Calculated properties

Compound; System; Theory; Remark; Solute binding energy relative to a substitutional site in bulk Ru, negative if bound [eV]
sulfur segregated at the Ru(0001)∥TiN(001) coincidence interface; most compressed Ru site substituted (one solute per 1.01 nm²), 16:11 commensurate cells, misorientation 4.3°, TiN strains 3.1% and -0.2%; r²SCAN; "not checked against measurements; an idealized interface, with no sites tried inside the TiN"; -1.10